Calculated properties

HSE06 hybrid DFT run on SrCa3V12O32 (space group C2/m) finished: E_form = -2.7 eV per atom